Crystal, Functional, Remark, Result
gas-phase conversion of WOF₄ to WOBrF₃ via protonolysis by HBr with release of HF, ωB97M-V//ωB97X-D3(BJ), this method missed its lab check on transition metals' reaction enthalpies, enthalpy of reaction at 298 K 32.0 kJ mol⁻¹; reaction Gibbs energy ΔrG at 100 °C and 1 bar 28.8 kJ mol⁻¹; reaction Gibbs energy ΔrG at 200 °C and 1 bar 28.0 kJ mol⁻¹; reaction Gibbs energy ΔrG at 300 °C and 1 bar 27.2 kJ mol⁻¹; reaction Gibbs energy ΔrG at 400 °C and 1 bar 26.4 kJ mol⁻¹
gas-phase conversion of Pt(CH₂CHCH₂)₂ to Pt(CH₂CHCH₂)(CH₃S) via protonolysis by CH₃SH with release of CH₃CHCH₂, PBE0-D3(BJ)//ωB97X-D3(BJ), the same calculation in ωB97M-V missed its lab check on transition metals' reaction enthalpies, enthalpy of reaction at 298 K -10.6 kJ mol⁻¹
gas-phase conversion of BCl₃ to BCl₂NHC(CH₃)₃ via protonolysis by (CH₃)₃CNH₂ with release of HCl, PW6B95-D3(BJ)//ωB97X-D3(BJ), -, enthalpy of reaction at 298 K -56.2 kJ mol⁻¹
exchange reaction TaH₃Cl₂(g) + BH₃(g) → TaH₄Cl(g) + BH₂Cl(g), ωB97M-V//ωB97X-D3(BJ), not checked against measurements, enthalpy of reaction at 298 K 104.0 kJ mol⁻¹; reaction Gibbs energy ΔrG at 100 °C and 1 bar 96.4 kJ mol⁻¹; reaction Gibbs energy ΔrG at 200 °C and 1 bar 94.3 kJ mol⁻¹; reaction Gibbs energy ΔrG at 300 °C and 1 bar 92.1 kJ mol⁻¹; reaction Gibbs energy ΔrG at 400 °C and 1 bar 89.8 kJ mol⁻¹